Simulation summary

When antipolar orthorhombic (Pbca) HfO2 with Sr on 6.25% of the cation sites and Ta on 12.5% of the cation sites (stress-free, one quasi-random Hf26Ta4Sr2O64 cell) is calculated with r²SCAN+rVV10 (remark: not checked against measurements), the energy relative to the polar Pca21 phase is -17.5 meV per formula unit.

We ran DFT-LDA on (Y, Mo) co-doped monoclinic Hf0.5Zr0.5O2 (P21/c) with 12.5% Y and 6.25% Mo on the cation sites (relaxed lattice parameters and positions (zero stress), one Hf13Zr13Y4Mo2O64 SQS, no configurational averaging) (remark: not checked against measurements) and found that its energy relative to the polar Pca21 phase is -33.5 meV per formula unit.

We ran DFT-LDA on antipolar orthorhombic (Pbca) ZrO2 with Se on 3.12% of the anion sites (σ = 0, Zr32O62Se2 supercell) (remark: not checked against measurements) and found that its energy relative to the polar Pca21 phase is -18.0 meV per formula unit.

When magnesium-doped tetragonal Hf0.25Zr0.75O2 (space group P42/nmc) with Mg on 6.25% of its cation sites and compensating vacancies on 3.12% of its O sites (relaxed lattice parameters and positions (zero stress), one Zr23Hf7Mg2O62 SQS, no configurational averaging) is calculated with GGA-PBEsol (remark: the same calculation in r2SCAN+rVV10 missed its lab check), the energy relative to the polar Pca21 phase is -6.1 meV per formula unit.

When barium- and tantalum-codoped HfO2, space group Pbcn (No. 60), cation-site fractions 3.12% Ba and 6.25% Ta (relaxed lattice parameters and positions (zero stress), one Hf29Ta2BaO64 SQS, no configurational averaging) is calculated with r²SCAN (remark: not checked against measurements), the energy relative to the polar Pca21 phase is 1.8 meV per formula unit.

We ran DFT-LDA on gadolinium-doped tetragonal Hf0.25Zr0.75O2 (space group P42/nmc) with Gd on 6.25% of its cation sites and compensating vacancies on 1.56% of its O sites (relaxed lattice parameters and positions (zero stress), one Zr23Hf7Gd2O63 SQS, no configurational averaging) (remark: the same calculation in r2SCAN+rVV10 missed its lab check) and found that its energy relative to the polar Pca21 phase is -10.3 meV per formula unit.

When HfO2 in the antipolar Pbca structure, dual-substituted on the cation sublattice with 3.12% Si and 3.12% Sn (relaxed lattice parameters and positions (zero stress), one Hf30SiSnO64 SQS, no configurational averaging) is calculated with r²SCAN+rVV10 (remark: not checked against measurements), the energy relative to the polar Pca21 phase is -4.9 meV per formula unit.

We ran HSE06 on r²SCAN+rVV10 geometries on (Sr, Mo) co-doped monoclinic ZrO2 (P21/c) with 3.12% Sr and 3.12% Mo on the cation sites (relaxed lattice parameters and positions (zero stress), one Zr30SrMoO64 SQS, no configurational averaging) (remark: not checked against measurements) and found that its energy relative to the polar Pca21 phase is -48.3 meV per formula unit.

We ran r²SCAN on antipolar Pbca Hf0.5Zr0.5O2 co-doped with 3.12% Sc on the cation sublattice and 1.56% F on the anion sublattice (relaxed lattice parameters and positions (zero stress), one Zr16Hf15ScO63F SQS, no configurational averaging) (remark: not checked against measurements) and found that its energy relative to the polar Pca21 phase is -11.8 meV per formula unit.

We ran GGA-PBEsol on monoclinic (P21/c) ZrO2 with Tb on 12.5% of the cation sites and compensating vacancies on 3.12% of the O sites (stress-free, one quasi-random Zr28Tb4O62 cell) (remark: not checked against measurements; a more distorted form of the stress-free polar phase is lower) and found that its energy relative to the polar Pca21 phase is -40.0 meV per formula unit.

When antipolar orthorhombic (Pbca) HfO2 with N on 3.12% of the anion sites and H on 3.12% of the anion sites (σ = 0, Hf32O60N2H2 supercell) is calculated with DFT-LDA (remark: not checked against measurements), the energy relative to the polar Pca21 phase is -18.2 meV per formula unit.

When antipolar orthorhombic (Pbca) Hf0.5Zr0.5O2 with Al on 12.5% of the cation sites and W on 6.25% of the cation sites (stress-free, one quasi-random Hf13Zr13Al4W2O64 cell) is calculated with HSE06 on r²SCAN+rVV10 geometries (remark: not checked against measurements), the energy relative to the polar Pca21 phase is 42.6 meV per formula unit.